First-principles data

monoclinic Y4Se5S (space group C2/m, #12) by r²SCAN+rVV10 shifted to the HSE06 gap → refractive index at 589 nm (nearly perpendicular to the ab plane) 2.67, refractive index at 589 nm (along b) 2.75, refractive index at 589 nm (at 3° from a) 2.81
triclinic LaBi3Ni4O12 (space group P1, #1) by r²SCAN+U shifted to the HSE06 gap → refractive index at 589 nm (at 44° from a) 2.62, refractive index at 589 nm (at 47° from b) 2.86, refractive index at 589 nm (at 16° from c) 3.31
tetragonal Al2SbP (space group P-4m2, #115) by r²SCAN+rVV10 shifted to the HSE06 gap → refractive index at 589 nm (across c) 3.27, refractive index at 589 nm (along c) 3.31
tetragonal Cs2PBr5 (space group I4mm, #107) by r²SCAN+rVV10 shifted to the HSE06 gap → refractive index at 589 nm (across c) 2.19, refractive index at 589 nm (along c) 1.86
tetragonal BaPb2BrF5 (space group P4/nmm, #129) by r²SCAN shifted to the HSE06 gap → refractive index at 589 nm (across c) 1.95, refractive index at 589 nm (along c) 1.91
hexagonal La3AlVS7 (space group P63, #173) by r²SCAN shifted to the HSE06 gap → refractive index at 589 nm (across c) 2.57, refractive index at 589 nm (along c) 2.60
trigonal CaCu2S2 (space group P-3m1, #164) by r²SCAN shifted to the HSE06 gap → refractive index at 589 nm (across c) 2.79, refractive index at 589 nm (along c) 2.86
triclinic AgPb(BF4)F2 (space group P1, #1) by r²SCAN shifted to the HSE06 gap with spin–orbit coupling → refractive index at 589 nm (at 38° from c) 1.59, refractive index at 589 nm (at 5° from a) 1.62, refractive index at 589 nm (at 11° from b) 1.64